Simulation summary

1. BAs (F-43m) with Mg on 6.25% of the B sites (2.3×10²¹ cm⁻³), periodic array of neutral dopants, at the undoped r2SCAN lattice: r2SCAN meta-GGA (remark: not checked against measurements) Δ(EV − EF) due to SOC for the undoped host with rigid bands at the same hole concentration p 0.065 eV
2. GaP (F-43m) with Be on 6.25% of the Ga sites (1.5×10²¹ cm⁻³), periodic array of neutral dopants, at the undoped r2SCAN lattice: r2SCAN meta-GGA (remark: not checked against measurements) Δ(EV − EF) due to SOC for the undoped host with rigid bands at the same hole concentration p 0.027 eV
3. Sn-doped InSb (F-43m, 4.5×10²⁰ cm⁻³, 3.12% of In sites substituted), periodic array of neutral dopants, at the undoped r2SCAN+rVV10 lattice: r2SCAN meta-GGA (remark: not checked against measurements) difference in Fermi level depth in the conduction band (with SOC minus without, undoped host, rigid bands, equal electron count) -0.122 eV
4. substitutionally In-doped Zn₂SnO₄ (P₄₁₂₂) (12.5% of Zn sites, 3.1×10²¹ cm⁻³), periodic array of neutral dopants, site beside 4 O, at the undoped r2SCAN lattice, site symmetry 2: r2SCAN meta-GGA (remark: not checked against measurements; another form is close in energy, and other methods may prefer it) difference in Fermi level depth in the conduction band (with SOC minus without, undoped host, rigid bands, equal electron count) -0.001 eV
5. MgZnO₂:In (space group Pmc2₁) with In substituting 12.5% of Zn, [In_Zn] = 2.6×10²¹ cm⁻³, ordered alloy, periodic array of neutral dopants, at the undoped r2SCAN lattice: r2SCAN meta-GGA (remark: not checked against measurements) difference in Fermi level depth in the conduction band (with SOC minus without, undoped host, rigid bands, equal electron count) -0.001 eV
6. 2H-WSe2 (P63/mmc) with V on 12.5% of the W sites (2.0×10²¹ cm⁻³), bulk layered crystal, periodic array of neutral dopants, at the undoped r2SCAN+rVV10 lattice: r2SCAN on r2SCAN+rVV10 geometries (remark: not checked against measurements) Δ(EV − EF) due to SOC for the undoped host with rigid bands at the same hole concentration p -0.028 eV
7. substitutionally H-doped Zn₂SnO₄ (P₄₁₂₂) (3.12% of O sites, 1.5×10²¹ cm⁻³), periodic array of neutral dopants, site beside 3 Zn and 1 Sn, at the undoped r2SCAN lattice, site symmetry 1: r2SCAN meta-GGA (remark: not checked against measurements) difference in Fermi level depth in the conduction band (with SOC minus without, undoped host, rigid bands, equal electron count) 0.000 eV
8. Zn-doped GaSb (F-43m, 2.7×10²⁰ cm⁻³, 1.56% of Ga sites substituted), periodic array of neutral dopants, at the undoped r2SCAN+rVV10 lattice: r2SCAN meta-GGA (remark: not checked against measurements) Δ(EV − EF) due to SOC for the undoped host with rigid bands at the same hole concentration p 0.139 eV
9. γ-InSe (R3m) with 3.12 at.% of the Se sublattice occupied by P (5.3×10^20 cm^-3), bulk layered crystal, periodic array of neutral dopants, site beside 3 In (in its layer's lower half, along z), at the undoped r2SCAN+rVV10 lattice, site symmetry 3m: r2SCAN on r2SCAN+rVV10 geometries (remark: not checked against measurements; another form is close in energy, and other methods may prefer it) Δ(EV − EF) due to SOC for the undoped host with rigid bands at the same hole concentration p 0.013 eV
10. N-doped CdTe (F-43m, 2.3×10²⁰ cm⁻³, 1.56% of Te sites substituted), periodic array of neutral dopants, at the undoped r2SCAN+rVV10 lattice: r2SCAN meta-GGA (remark: not checked against measurements) Δ(EV − EF) due to SOC for the undoped host with rigid bands at the same hole concentration p 0.075 eV